According to r2SCAN, CuIrTa in Imm2, #44 has a 5d-projected electron count per Ta site in the occupied bands of 4.0, an occupied Ta 5d band centre relative to EF of -3.12 eV, a 5d-projected electron count per Ir site in the occupied bands of 8.0, an occupied Ir 5d band centre relative to EF of -3.37 eV, a 3d-projected electron count per Cu site in the occupied bands of 9.6 and an occupied Cu 3d band centre relative to EF of -3.43 eV.
According to r2SCAN+rVV10, Br₆LiLuTl₂ in P2₁/c, #14 has a 6s-projected electron count per Tl site in the occupied bands of 2.0, an occupied Tl 6s band centre relative to the VBM of -3.21 eV, a 6p-projected electron count per Tl site in the occupied bands of 0.8, a 5d-projected electron count per Lu site in the occupied bands of 1.8, a 4f-projected electron count per Lu site in the occupied bands of 14 and an occupied Lu 4f band centre relative to the VBM of -3.81 eV.
At the r2SCAN+U level, CaCu₂O₄Sr in I4/mmm, #139 shows a 3d-projected electron count per Cu site in the occupied bands of 9.2, an occupied Cu 3d band centre relative to the VBM of -4.08 eV, a 2p-projected electron count per O site in the occupied bands of 5.3 and an occupied O 2p band centre relative to the VBM of -2.42 eV.
According to r2SCAN, BEuN₂ in R3̄c, #167 has a 5d-projected electron count per Eu site in the occupied bands of 1.2, an occupied Eu 5d band centre relative to EF of -2.76 eV, a 4f-projected electron count per Eu site in the occupied bands of 6.4, an occupied Eu 4f band centre relative to EF of -0.79 eV, a 2p-projected electron count per B site in the occupied bands of 1.3 and an occupied B 2p band centre relative to EF of -4.37 eV.
According to r2SCAN+rVV10, C₆H₁₆MgO₈ in P2₁/c, #14 has a 1s-projected electron count per H site in the occupied bands of 0.5, an occupied H 1s band centre relative to the VBM of -4.79 eV, a 2p-projected electron count per C site in the occupied bands of 2.7, an occupied C 2p band centre relative to the VBM of -3.82 eV, a 2p-projected electron count per O site in the occupied bands of 4.9 and an occupied O 2p band centre relative to the VBM of -3.02 eV.
At the r2SCAN level, AmFrO₈S₂ in P1̄, #2 shows a 2p-projected electron count per O site in the occupied bands of 4.8 and an occupied O 2p band centre relative to the VBM of -4.34 eV.
According to r2SCAN, Ti6C2O3N in C2/m has a 3d-projected electron count per Ti site in the occupied bands of 2.6, an occupied Ti 3d band centre relative to EF of -3.62 eV, a 2p-projected electron count per C site in the occupied bands of 3.4, an occupied C 2p band centre relative to EF of -4.30 eV, a 2p-projected electron count per O site in the occupied bands of 5.0 and an occupied O 2p band centre relative to EF of -6.85 eV.
At the r2SCAN level, Cu3Ag in P4/mmm shows a 3d-projected electron count per Cu site in the occupied bands of 9.8, an occupied Cu 3d band centre relative to EF of -2.83 eV, a 4d-projected electron count per Ag site in the occupied bands of 9.8 and an occupied Ag 4d band centre relative to EF of -5.25 eV.
At the r2SCAN level, Al₃Ni₂Th in P6/mmm, #191 shows a 3p-projected electron count per Al site in the occupied bands of 2.3 and an occupied Al 3p band centre relative to EF of -3.29 eV.
At the r2SCAN+rVV10 level, BaCuInSe₃ in Cmcm, #63 shows a 5p-projected electron count per Ba site in the occupied bands of 6.0, an occupied Ba 5p band centre relative to the VBM of -13.17 eV, a 3d-projected electron count per Cu site in the occupied bands of 9.8, an occupied Cu 3d band centre relative to the VBM of -1.57 eV, a 5s-projected electron count per In site in the occupied bands of 1.0 and an occupied In 5s band centre relative to the VBM of -6.36 eV.
At the r2SCAN level, F₁₂NaRb₄Zn₃ in Im3̄m, #229 shows a 4p-projected electron count per Rb site in the occupied bands of 6.0, an occupied Rb 4p band centre relative to EF of -7.32 eV, a 3d-projected electron count per Zn site in the occupied bands of 9.8, an occupied Zn 3d band centre relative to EF of -3.86 eV, a 2p-projected electron count per F site in the occupied bands of 5.8 and an occupied F 2p band centre relative to EF of -2.01 eV.
At the r2SCAN level, PdAs3 in Im-3 shows a 4d-projected electron count per Pd site in the occupied bands of 9.0, an occupied Pd 4d band centre relative to EF of -4.19 eV, a 4s-projected electron count per As site in the occupied bands of 1.7, an occupied As 4s band centre relative to EF of -11.37 eV, a 4p-projected electron count per As site in the occupied bands of 3.3 and an occupied As 4p band centre relative to EF of -4.05 eV.
According to r2SCAN, BaSrZn₂ in Pmc2₁, #26 has a 5p-projected electron count per Ba site in the occupied bands of 6.0, an occupied Ba 5p band centre relative to EF of -14.31 eV, a 3d-projected electron count per Zn site in the occupied bands of 10 and an occupied Zn 3d band centre relative to EF of -7.28 eV.
According to r2SCAN, Co₆HfZn₅ in Cmmm, #65 has a 5d-projected electron count per Hf site in the occupied bands of 3.6, an occupied Hf 5d band centre relative to EF of -2.56 eV, a 3d-projected electron count per Co site in the occupied bands of 8.0, an occupied Co 3d band centre relative to EF of -1.86 eV, a 3d-projected electron count per Zn site in the occupied bands of 9.9 and an occupied Zn 3d band centre relative to EF of -7.17 eV.
According to r2SCAN+rVV10, Sb₅Sc₄Y in Immm, #71 has a 4d-projected electron count per Y site in the occupied bands of 2.1, a 3d-projected electron count per Sc site in the occupied bands of 1.8, an occupied Sc 3d band centre relative to EF of -2.15 eV, a 5s-projected electron count per Sb site in the occupied bands of 1.6, an occupied Sb 5s band centre relative to EF of -9.30 eV and a 5p-projected electron count per Sb site in the occupied bands of 4.0.
At the r2SCAN level, GeNbRu₂ in I4/mmm, #139 shows a 4d-projected electron count per Ru site in the occupied bands of 7.4, an occupied Ru 4d band centre relative to EF of -2.92 eV, a 4d-projected electron count per Nb site in the occupied bands of 4.0, an occupied Nb 4d band centre relative to EF of -3.65 eV, a 4s-projected electron count per Ge site in the occupied bands of 1.3 and an occupied Ge 4s band centre relative to EF of -10.17 eV.
At the r2SCAN level, ScMnFeSi2 in I-4m2 shows a 3d-projected electron count per Sc site in the occupied bands of 2.0, an occupied Sc 3d band centre relative to EF of -2.23 eV, a 3d-projected electron count per Mn site in the occupied bands of 5.9, an occupied Mn 3d band centre relative to EF of -2.44 eV, a 3d-projected electron count per Fe site in the occupied bands of 6.9 and an occupied Fe 3d band centre relative to EF of -2.43 eV.
At the r2SCAN level, MgPtRuZr in F4̄3m, #216 shows a 4d-projected electron count per Zr site in the occupied bands of 3.0, an occupied Zr 4d band centre relative to EF of -3.13 eV, a 4d-projected electron count per Ru site in the occupied bands of 7.7, an occupied Ru 4d band centre relative to EF of -2.15 eV, a 5d-projected electron count per Pt site in the occupied bands of 9.0 and an occupied Pt 5d band centre relative to EF of -4.27 eV.
According to r2SCAN, CeRu₃Sc₃ in R3m, #160 has a 4d-projected electron count per Ru site in the occupied bands of 7.4 and an occupied Ru 4d band centre relative to EF of -2.37 eV.
At the r2SCAN+U level, F₁₉Fe₁₀O in P1, #1 shows a 3d-projected electron count per Fe site in the occupied bands of 6.1, an occupied Fe 3d band centre relative to the VBM of -3.68 eV, a 2p-projected electron count per O site in the occupied bands of 5.2, an occupied O 2p band centre relative to the VBM of -3.23 eV, a 2p-projected electron count per F site in the occupied bands of 5.7 and an occupied F 2p band centre relative to the VBM of -5.65 eV.
At the r2SCAN level, B₄Co₄Y in P4₂/nmc, #137 shows a 4d-projected electron count per Y site in the occupied bands of 2.2, an occupied Y 4d band centre relative to EF of -3.73 eV, a 3d-projected electron count per Co site in the occupied bands of 7.8, an occupied Co 3d band centre relative to EF of -2.42 eV, a 2p-projected electron count per B site in the occupied bands of 2.6 and an occupied B 2p band centre relative to EF of -4.52 eV.
According to r2SCAN, La₃O₇Ta in P1̄, #2 has a 2p-projected electron count per O site in the occupied bands of 4.8 and an occupied O 2p band centre relative to the VBM of -1.59 eV.
At the r2SCAN level, LaRhH4 in Immm shows a 5d-projected electron count per La site in the occupied bands of 1.7, an occupied La 5d band centre relative to the VBM of -2.91 eV, a 4f-projected electron count per La site in the occupied bands of 0.2, an occupied La 4f band centre relative to the VBM of -1.66 eV, a 4d-projected electron count per Rh site in the occupied bands of 8.3 and an occupied Rh 4d band centre relative to the VBM of -1.73 eV.
According to r2SCAN, Al₂Li₂PdPtSc₂ in P4̄m2, #115 has a 3p-projected electron count per Al site in the occupied bands of 2.8 and an occupied Al 3p band centre relative to EF of -2.17 eV.